Ag2LaCa2Ge2 (space group R-3m) / r²SCAN+SOC / calculated energy gap: 0.00 eV